Computed values

With r2SCAN, we obtain for the (1 1 0) surface plane of Ti4CoZn3 (P4/mmm) (4.3 Å thick) (remark: doubtful) a surface energy σ of 1.75 J m⁻².